Calculated properties

BaMgAgGa2 (F222) / PET-OMat-S (machine-learned potential) / E_form -0.3 eV per atom
Ag6Si2O7 (P2/c), +3% uniaxial strain along [010], other dimensions held / GW (G0W0 from PBEsol) / calculated E_g^dir 1.397 eV / median of the energy distribution of optical transitions 6.884 eV
Pb2CaB6O12 (R-3), biaxially strained by -0.75% in the (0001) plane / rev-vdW-DF2 / CBM effective mass 2.52 mₑ
Ta2Sn2S7Se (P3m1), at 2 GPa / HSE06+D3(BJ) / calculated energy band gap 0.0 eV